Calculated properties

Within DFT (r2SCAN), the (001) surface of BiCa5F10LiS2 (I4mm) is found to have a surface formation energy of 0.17 J/m2.

GeS5Sc2 (Imm2) (temperature: 300) was studied in Boltzmann equation in r²SCAN, where its mean κ_lat at T = 300 K obtained by solving the phonon Boltzmann equation with r2SCAN force constants equals 7.15 W m⁻¹ K⁻¹, its lattice thermal conductivity along the least conductive direction at 300 K (r2SCAN) equals 4.20 W m⁻¹ K⁻¹, its lattice thermal conductivity anisotropy κ_max/κ_min at 300 K (r2SCAN) equals 2.9, its mean fractional phonon linewidth ⟨Γ/ω⟩ at T = 300 K from r²SCAN equals 1.4 % and its ratio of coherence conductivity κ_c to total lattice thermal conductivity κ_L at 300 K (BTE with the r2SCAN functional) equals 2.40 %.

Zn3Ni13O16 (Pm-3n) was studied in r²SCAN+U, where its total magnetic moment per atom equals 0.00 μB/atom.

Within DFT (r2SCAN), B4GeO14SiSr4 (P-4) is found to have a shear elastic modulus of 81 GPa and an E-modulus of 202 GPa.

Ga2GeO5 (P-1) was studied in hybrid DFT (HSE06), where its total magnetic moment per atom equals 0.00 μB/atom.

LiTaSF4 (P4/nmm) was studied in r²SCANh (remark: without LO-TO splitting), where its highest phonon wavenumber at q = 0 (without LO–TO splitting) equals 666 cm-1.

Within DFT (PBEsol), B4SiV3 (Pmmm) is found to have a bulk modulus B of 270 GPa.

Within r²SCAN+rVV10, C3CsN3Ru (Fm-3m) is found to have a total magnetic moment per atom of 0.00 μB/atom.

Within DFT (PBEsol), Os3PbSc4 (Im-3m) is found to have a calculated density of 11.42 g/cm³ and a density of states at the Fermi energy of 0.60 per eV per atom.

B4CLuTi2 (R-3m) was studied in DFT (r2SCAN), where its average volume per atom equals 9.8 A^3/atom.

AsGeLiO5 (C2/m) was studied in DFT (r2SCAN), where its average volume per atom equals 10.7 A^3/atom.

Within DFT (r2SCAN), the (211) surface of Ga2GeMgP4 (I-42m) is found to have a surface formation energy of 0.94 J/m2.

Within Boltzmann transport at a constant relaxation time (r²SCAN's bands fitted to HSE06's, with spin-orbit coupling), ZnGaAlGeN4 (Pc) is found to have a (S²σ)_max for electron doping along the highest-PF axis (CRTA, τ = 10 fs, T = 600 K) of 5.9 μW/(cm K²), a peak thermoelectric power factor (PF) for holes at 600 K with a constant relaxation time of 10 fs of 39.0 μW/(cm K²), a best-axis power factor S²σ at optimal hole doping at 600 K for a relaxation time of 10 fs of 47.9 μW/(cm K²), a Seebeck coefficient at 600 K and a hole concentration of 10²¹ cm⁻³ in the constant relaxation time approximation of 163 uV/K and a p-type power factor anisotropy at 600 K (best-axis peak over worst-axis value at the same doping) of 1.6.

Within r²SCAN+rVV10, the (100) surface of Sn2Te3Zr11 (F222) is found to have a surface formation energy of 1.49 J/m2.

Within r²SCAN+rVV10, Cl2Cu (Pnnm) is found to have a calculated density of 3.52 g/cm³, a formation energy with respect to competing phases of 6 meV per atom and an atomisation energy per atom of 3.05 eV atom⁻¹. Experiment gives Cl2Cu (C2/m) a cohesive energy of 192.4 kcal/mol, or 2.781 eV per atom (298 K). Experiment gives Cl2Cu (tolbachite, C2/m) a density of 3.4 g/cm³.

Within DFT (r2SCAN), AuHgRbSnTe4 (C2) is found to have a calculated density of 6.01 g/cm³ and an atomisation energy per atom of 2.56 eV atom⁻¹.

LaSb2Se6Y (P21/c) was studied in DFT (r2SCAN), where its shear elastic modulus equals 20 GPa and its E-modulus equals 49 GPa.

Within r²SCAN+U, the (011) surface of BiFeO3 (Pna21) is found to have a surface formation energy of 0.90 J/m2.

Within DFT (PBEsol), Hf2N2Ta (R3m) is found to have a calculated bandgap energy of 0.00 eV.

InRh4Sc3 (Im-3m) was studied in DFT (r2SCAN), where its bulk modulus B equals 158 GPa.

Within r²SCAN+U, monoclinic O2W is found to have a bulk modulus B of 238 GPa.

Al4GaP5 (Cm) was studied in hybrid DFT (HSE06), where its calculated bandgap energy equals 2.50 eV.

AsCo3Ge2 (P-62m) was studied in DFT (r2SCAN), where its shear elastic modulus equals 82 GPa and its E-modulus equals 212 GPa.

Within DFT (r2SCAN), SrScO(BO3) (Pnma) is found to have a calculated density of 3.93 g/cm³, a formation energy with respect to competing phases of 31 meV per atom and an atomisation energy per atom of 6.65 eV atom⁻¹.